DFT results

Formula; Space group; Case; Method; Remark; Net spin on the atom (in its Voronoi cell) [electrons]
4H-SiC; P6₃mc, #186; pair made of a Ti-for-Si substitution and the C vacancy (TiSi–VC), 4H polytype, charge +1, spin 1/2, on the hexagonal site of C and the quasi-cubic site of Si, about Cs symmetry, nucleus: C with 4 Si at 1.87 to 1.93 Å, 2.87 Å from the atom with the most spin; r2SCAN on HSE06 geometries; -; 0.065
α-quartz SiO₂; -; B interstitial defect (Bᵢ), charge +2, spin 1/2, about C1 symmetry, nucleus: Si with 4 O at 1.56 to 1.71 Å and 1 B at 2.33 Å, 2.33 Å from the atom with the most spin; PBEsol on HSE06 geometries; this charge is never the stable one; 0.007